First-principles data

[WC] GaSc6InN8 (C2/m, no. 12): direction-averaged hole mass mh (harmonic mean) = 0.328 mₑ